As measured, SrWO4 (I41/a) has a formation enthalpy of -1639.7 kJ/mol (tetragonal, 298 K). PBE gives scheelite SrWO4 (space group I41/a) (remark: doubtful: it includes the strain energy of another functional's geometry) a formation energy of -2.65 eV/atom.
PBE+U gives KMn<sub>2</sub>As<sub>2</sub>O<sub>8</sub> (space group R-3, #148) a formation energy of -1.90 eV/atom.